Calculated properties

Q: What does r²SCAN give for tetragonal Mg2Rh2PdZn5 [P4/mbm, #127]?
A: The permittivity at 633 nm (ε1) is -5.4 and the permittivity at 633 nm (ε2) is 14.

Task: estimate the r²SCAN+rVV10 result for orthorhombic SrCaCuSe3 [Cmcm, #63].
Answer: interband ε2 (3 eV) 0.55 and interband ε2 (5 eV) 6.9

Task: estimate the r²SCAN result for tetragonal BaPdSnGe2 [I4mm, #107].
Answer: electrons per atom (filled shells, Ba 5p) 6.0, band centre from the Fermi level (filled shells, Ba 5p) -13.60 eV, electrons per atom (filled shells, Pd 4d) 9.3, band centre from the Fermi level (filled shells, Pd 4d) -3.41 eV, electrons per atom (filled shells, Sn 5s) 1.5 and band centre from the Fermi level (filled shells, Sn 5s) -7.27 eV

Q: What does HSE give for triclinic GeB2O5 [P1, #1]?
A: The calculated least direct gap is 6.86 eV and the calculated band gap with spin-orbit coupling is 6.79 eV.

Task: estimate the r²SCAN result for trigonal Ag2Au7 [P-31m, #162] (remark: metallic, and in good metals electrons carry most of the heat).
Answer: bulk over shear modulus 6.22, longitudinal sound speed 3.21 km/s, transverse sound speed 1.17 km/s, mean sound speed 1.32 km/s, Debye temperature 152 K and minimum lattice thermal conductivity 0.46 W/(m K)

Task: estimate the r²SCAN result for Mg11Pt4In9 [Cmmm].
Answer: nearest neighbours (Mg–Pt) 2.68 Å, nearest neighbours (Pt–In) 2.86 Å and nearest neighbours (Mg–In) 2.98 Å

Q: What does r²SCAN give for orthorhombic IrGaB [Cmcm, #63]?
A: The mean Bader basin volume (Ir) is 17.0 Å³, the mean Bader basin volume (Ga) is 15.1 Å³ and the mean Bader basin volume (B) is 5.7 Å³.

Task: estimate the r²SCAN+U result for Ca2CrRuO6 [P21/c].
Answer: elastic constant (C44) 106 GPa, elastic constant (C55) 89.8 GPa, elastic constant (C66) 112 GPa, elastic constant (C15) 2.4 GPa, elastic constant (C25) 0.7 GPa and elastic constant (C35) -0.9 GPa

Task: estimate the r²SCAN+rVV10 result for LiNO3·3H2O [Cmcm].
Answer: electron mass (along c) 2.8 m_e, electron mass (along b) 3.0 m_e and electron mass (along a) 5.9 m_e

Q: What does r²SCAN give for orthorhombic CaMg6Ni6 [Immm, #71]?
A: The states at the Fermi level per eV per atom of its element (Ca 3d) is 0.45 and the states at the Fermi level per eV per atom of its element (Ni 3d) is 0.64.

Q: What does r²SCAN give for tetragonal LuCuOS [P4/nmm, #129]?
A: The electrons per atom (filled shells, Lu 5d) is 1.3, the band centre from the valence band top (filled shells, Lu 5d) is -4.46 eV, the electrons per atom (filled shells, Lu 4f) is 14, the band centre from the valence band top (filled shells, Lu 4f) is -4.09 eV, the electrons per atom (filled shells, Cu 3d) is 9.8 and the band centre from the valence band top (filled shells, Cu 3d) is -2.11 eV.

Task: estimate the r²SCAN result for Sc2N [P63mc].
Answer: log moment slope with log volume 2.01 and hydrostatic bulk modulus 102 GPa